Simulation summary

When the reactant complex of the gas-phase ligand exchange Cu(Me-amd) + Si2H6 → CuH + CH3NC(CH3)N(CH3)SiH2SiH3 (singlet; Me-amd: N,N'-dimethylacetamidinate) is calculated with PBE0-D3(BJ)//ωB97X-D3(BJ) (remark: not checked against measurements), the enthalpy change from the free reactants at 298 K is -111.9 kJ/mol.

We ran transition-state theory on rev-vdW-DF2//r²SCAN+rVV10 on MoCl5 adsorbed on bare amorphous HfO<sub>2</sub> substrate (1.19 nm² cell, gas at 10 Pa) (remark: this method missed its lab check on desorption; one patch of a glass that a learned potential made) and found that its log₁₀ of the equilibrium fractional surface coverage of the undissociated molecule at 250 °C, reactions excluded is 0.0.

We ran scalar-relativistic Hartree-Fock on an isolated pair of neutral P and Xe atoms (lowest electronic state found, head-on collision, by centre-of-mass energy) (remark: not checked against measurements) and found that its distance of closest approach at 1000 eV is 0.578 Å and its distance of closest approach at 3000 eV is 0.3864 Å.

We ran RPBE on interstitial F in cubic zirconium mononitride (in the lowest form on its migration path) (remark: not checked against measurements) and found that its principal value of the isotropic elastic dipole tensor, P (positive = expansive) is 18.1 eV.

When the reaction OH* + Hthd → thd* + H2O (Hthd = 2,2,6,6-tetramethyl-3,5-heptanedione (enol)) on amorphous SiO2 with 4.1 OH per nm² (1.45 nm² cell, gas at 10 Pa) is calculated with transition-state theory on ωB97M-V//r²SCAN+rVV10 (remark: not checked against measurements; one patch of a glass that a learned potential made; the slab has a lower form), the k<sub>B</sub> T² d ln k<sub>des</sub>/dT for the gaseous product at 250 °C is 0.29 eV and the log10(k<sub>des</sub>/s⁻¹) of the gaseous product at 250 °C is 12.8.

When an H atom (neighbours Zn at 1.81 Å (which has 4 O), In at 2.05 Å (5 O); nearest O at 2.29 and 2.46 Å) with the most spin in its sphere at interstitial H (charge 0; as H on metal; nearest metals Zn at 1.8 Å, In at 2.0 Å, Zn at 2.8 Å, Zn at 2.9 Å and Zn at 3.0 Å) in In-Zn-O in the amorphous phase (In:Zn at. ratio 1:5) is calculated with r2SCAN (remark: a learned potential made the glass; the structure isn't a minimum in HSE06; this form is never the stable one in HSE06), the ¹H Fermi contact hyperfine coupling is 845 MHz, the A<sub>min</sub>(¹H) (hyperfine principal value of smallest magnitude) is 841 MHz, the principal hyperfine parameter A<sub>ii</sub> of ¹H (second largest in magnitude) is 844 MHz and the A<sub>max</sub>(¹H) (hyperfine principal value of largest magnitude) is 850 MHz.

When an In atom (bonded to 6 O; 2.50 Å from the defect) at interstitial H (charge -1; as a hydroxyl; nearest metals In at 2.4 Å, In at 2.5 Å, Ga at 2.8 Å, In at 2.9 Å and In at 3.0 Å) in In-Ga-O in the amorphous phase (In:Ga at. ratio 1:1) is calculated with r2SCAN (remark: such values missed their lab check, which had only other elements; a learned potential made the glass; it may ionize in a larger cell; metals trap two of the electrons, and in HSE06 such forms are almost never as stable as charge +1; includes a lasting rearrangement of the glass), the ¹¹⁵In C_Q is -118 MHz and the asymmetry parameter of the nuclear quadrupole interaction is 0.60.

When the F-for-O substitution in amorphous In-Ga oxide with 3 In to every 1 Ga (at an O site originally bonded to Ga at 1.85 Å, In at 2.17 Å, In at 2.31 Å, In at 2.32 Å) is calculated with HISS (remark: a learned potential made the glass; not checked against measurements; one site in one model), the reaction energy ΔE for V_O (charge 0) + ½F<sub>2</sub> → filled site (charge +1) with E<sub>F</sub> at the conduction band minimum (negative if favourable) is -4.35 eV and the reaction energy ΔE for V_O (charge +2) + ½F<sub>2</sub> → filled site (charge +1) with E<sub>F</sub> at the conduction band minimum (negative if favourable) is -5.05 eV.

We ran PBEsol on HSE06 geometries on interstitial N in wurtzite ZnO (P63mc) (charge +1, spin 1, about Cs symmetry, nucleus: Zn with 4 O at 1.91 to 2.11 Å, 2.81 Å from the atom with the most spin) (remark: the isotropic part lacks core polarization) and found that its isotropic hyperfine coupling constant of ⁶⁷Zn is 4.75 MHz and its ⁶⁷Zn dipolar hyperfine coupling T (A∥ = a<sub>iso</sub> + 2T) is 1.39 MHz.

When the transition state of the gas-phase reaction Hf(CH3O)3Cp + SiF(OH)(OSiH3)2 → Hf(OSiF(OSiH3)2)(CH3O)3 + CpH (singlet path; second reactant: a molecular model of a silanol beside a fluoride; surface modeled: silica) is calculated with ωB97X-D3(BJ), the d(Hf–C) of the breaking bond is 2.58 Å, the Hf-C Mayer bond order (breaking bond) is 0.66, the d(H–O) of the breaking bond is 1.24 Å, the H-O Mayer bond order (breaking bond) is 0.37, the distance between the Hf and O atoms of the bond being made is 2.13 Å and the MBO of the forming Hf–O bond is 0.56.

When Cr on Ga's site in wurtzite GaN (P63mc) (charge 0, spin 3/2, about C1 symmetry, nucleus: Ga with 4 N at 1.95 Å, 3.2 Å from the atom with the most spin) is calculated with PBEsol on HSE06 geometries (remark: the isotropic part lacks core polarization), the ⁶⁹Ga isotropic hyperfine coupling is 27.0 MHz and the axial hyperfine coupling constant b of ⁶⁹Ga (with A∥ = a + 2b) is 1.27 MHz.

When wurtzite-structure AlN ((0001) film at -3% biaxial strain, uniform polarization reversal through the layered hexagonal structure) is calculated with PBEsol, the half of the polarisation reversal 2P_s along the c-axis is 149.0 μC cm⁻².